Calculated properties

[ωB97M-V/C-PCM//B3LYP-D4] the aqueous cleavage of the Sn-O bond of Sn(OH)3-OSn(OH)3 (a cluster model of SnO2) by HF, 6 further explicit waters, etchant at 1 mol/L, a path on which the metal first binds the new group (remark: this method missed its lab check; includes the metal's uptake of water; the metal may hold too few waters; forms with a further bridge, which can be much lower, were left out): Gibbs free energy of association of the separated reactants into the reactant complex at 25 °C = -124.0 kJ/mol, Gibbs free energy of the first transition state (Sn-F bond formation and 2 H transfers) relative to the separated reactants at 25 °C = -84.3 kJ/mol, Gibbs energy change at 25 °C from the separated reactants to the first intermediate (bond uncleaved, metal bearing a new group other than water) = -155.6 kJ/mol, relative Gibbs energy ΔG of INT2 (bond uncleaved, incoming non-water group bound to the metal, 25 °C, separated reactants as zero) = -96.0 kJ/mol, relative Gibbs energy of the post-reaction complex (25 °C, separated reactants as zero) = -126.5 kJ/mol
[PBE0-D3(BJ)//ωB97X-D3(BJ) (ωB97X-V for some structures)] gas-phase oxidative addition Ru(cymene) + CH3OH → RuH(cymene)(CH3O), cymene: p-cymene (remark: the same calculation in ωB97M-V missed its lab check on activation energies): enthalpic barrier at 298 K from infinitely separated reactants along the triplet reaction path = 19.2 kJ/mol
[DD-PBE0 on HSE06 geometries] hafnium silicate (space group I41/amd, No. 141), silicon-on-hafnium antisite defect adjacent to a nitrogen-on-oxygen substitution (Si_{Hf}–N_{O}), charge -2, spin 1/2, about C1 symmetry, nucleus: Hf with 7 O at 2.12 to 2.29 Å and 1 N at 2.15 Å, 3.05 Å from the atom with the most spin (remark: the isotropic part lacks core polarization): isotropic hyperfine coupling constant of ¹⁷⁷Hf = 7.81 MHz, axial part (A∥ − A_iso)/2 of the ¹⁷⁷Hf hyperfine tensor = -0.24 MHz
[r2SCAN meta-GGA] In-Ga-Zn oxide (amorphous, 1:2:1 metal atomic ratio), O atom (bonded to 2 Ga and 1 Zn; 2.92 Å from the defect) at an O vacancy (charge 0; the missing O was bonded to 2 Ga and 2 Zn; nearest metals Ga at 1.3 Å, Zn at 1.8 Å, Zn at 2.0 Å, Ga at 2.4 Å and Ga at 3.2 Å) (remark: not checked against measurements; a learned potential made the glass; includes a lasting rearrangement of the glass; with the core hole its sign may differ): initial-state ΔBE(O 1s) vs. the O mean in the defect-free film = 0.20 eV, initial-state oxygen 1s core-electron binding energy minus that of the same atom without the defect = 0.12 eV
[r2SCAN meta-GGA] zinc-blende SiGe (space group F-43m, No. 216), interstitial oxygen adjacent to a boron-on-germanium substitution (O_{i}–B_{Ge}), an ordered alloy, charge -1, Cs symmetry, local vibrational mode: the 9th highest of 11, in a phonon gap (remark: its lab check passed, but had no case like this): change in harmonic wavenumber when the defect's boron-11 atom is replaced by boron-10 = 1.5 cm-1
[rev-vdW-DF2//r2SCAN+rVV10] MgF2 in its bulk form (space group P42/mnm), etch reaction MgF2(s) + 2 C2H6(g) → Mg(C2H5)2(g) + 2 HF(g) (remark: only r2SCAN+rVV10 has a lab check's verdict): overall reaction energy, normalised to the number of atoms removed = 8.25 eV
[HSE06-D3(BJ)//r2SCAN+rVV10 with a CCSD(T) cluster correction] Ge(100)-(2×1) surface with one OH and one H per dimer (all OH on the same side of the dimer row), etch step (*Ge)2(*GeH)Ge(OH) + HBr(g) → (*Ge)2(*GeH)GeBr + H2O(g) (HBr replacing OH), the Ge whose 1.80 Å bond is severed, initially bonded to O (1.80 Å) and Ge (2.44, 2.45, 2.52 Å), simulation cell of 1.28 nm² (remark: r2SCAN+rVV10 missed its lab check on barriers; a higher saddle may lie on the way; the saddle covers only a later part of the step): saddle-point energy relative to the separated-reactant asymptote = -0.54 eV, effective barrier (largest energy rise from an earlier to a later state along the pathway, including desorption) = 0.54 eV
[r2SCAN meta-GGA] amorphous ternary oxide containing indium and gallium in a mole ratio of 1 to 5, Ga atom (bonded to 4 O at 1.80 to 1.94 Å) (the lower in coupling of 2 such), quenched structure 5, no defects (remark: such values missed their lab check; a learned potential made the glass): ⁷¹Ga quadrupole coupling constant (C_Q) = 18.5 MHz, electric-field-gradient (EFG) asymmetry η = 0.27
[RPBE on r2SCAN geometries] tungsten carbide (space group P-6m2, No. 187), vacancy-assisted palladium migration, substitutional on the C site, paired with a C vacancy, chemical potentials limited by the elemental phases or spontaneous vacancy formation, competing compounds neglected (remark: the same calculation in r2SCAN missed its lab check; an upper bound; diffusion in real samples may be far faster): E_a for diffusion, equilibrium c_v, W-rich = 4.77 eV, E_a for diffusion, equilibrium c_v, C-rich = 5.17 eV
[PBEsol on HSE06 geometries] wurtzite AlN (space group P63mc), Sb on N's site, charge +2, spin 1, about Cs symmetry, nucleus: Al with 3 N at 1.83 to 1.86 Å and 1 Sb at 2.48 Å, 2.48 Å from the atom with the most spin, mean of 2 alike: e²qQ/h of ²⁷Al = 15.7 MHz, site spin magnetisation (Voronoi-cell integration) = 0.092 electrons
[harmonic transition-state theory on RPBE//rev-vdW-DF2] the reaction SiH3N(CH3)2* → SiH2N(CH3)2* + H* on Si-terminated CoSi2(111) precovered with 6.3 CH2CHCH2 per nm², 1.12 nm² cell (remark: the surface itself rearranges; the search may have missed a lower arrangement of the layer; no saddle, and the path may rise further; may be too fast, as any rise to the separated fragments isn't counted; the reactant is unbound in this method, so this means little): log10(k_f/s⁻¹) at 200 °C = -17.0, log10(k_f/s⁻¹) at 300 °C = -12.2, log10(k_f/s⁻¹) at 400 °C = -8.9
[transition-state theory with Eckart tunneling on ωB97M-V//ωB97X-D3(BJ)] the gas-phase oxidative addition CuCp + SiH4 → CuH(SiH3)Cp (remark: this method missed its lab check on rates; part of the path wasn't followed, so the barrier may be higher; needs a change of spin, so may be far slower; may be far slower at low pressure; a path in another spin may be far faster): log10 of the per-collision reaction probability at 100 °C for the triplet pathway in the high-pressure limit = -30.2, log10 of the per-collision reaction probability at 200 °C for the triplet pathway in the high-pressure limit = -24.2, log10 of the per-collision reaction probability at 300 °C for the triplet pathway in the high-pressure limit = -20.3, log10 of the per-collision reaction probability at 400 °C for the triplet pathway in the high-pressure limit = -17.5